* Na5PF2 (space group P4/mmm), at 9 GPa: r²SCAN+D3(BJ) change in volume -22.93 %
* 2H-SiC (space group P63mc), at 5 GPa: PBE change in volume -2.220 %
* rhombohedral Y3Pd4 intermetallic (space group R-3), at 2 GPa: PBE change in volume -2.055 %
* calcite CaCO3 (space group R-3c), at 6 GPa: PBEsol change in volume -6.537 %